{"compound": "O vacancy with added N near the amorphous HfO₂/amorphous In₃GaZn₂O₈ interface", "system": "depth in a-HfO₂ = 0.1 Å, relative to interface 1", "method": "r²SCAN", "remark": "one site in one model; the same calculation in HSE06 missed its lab check", "E(+1/-1) − E_V, with E_V of amorphous In₃GaZn₂O₈ [eV]": 0.86}
{"compound": "single oxygen vacancy with an added NH unit near the amorphous Al₂O₃/amorphous In₃GaZn₂O₈ heterointerface", "system": "depth in a-In₃GaZn₂O₈ = 0.4 Å, relative to interface 1", "method": "TASK", "remark": "one site in one model; the glass itself may hold the carrier; includes a wider rearrangement of the stack; the same calculation in HSE06 missed its lab check", "E(+3/0) − E_V, with E_V of amorphous In₃GaZn₂O₈ [eV]": 0.46}